Simulation summary

When the (010) surface of LaWN3 (space group Pna21) is calculated with DFT-r2SCAN, the ionisation energy is 5.3 eV.

When ordered Sr0.5Ca0.5S(10-14) surface (space group R-3m) is calculated with r2SCAN+rVV10, the ionisation energy is 4.9 eV.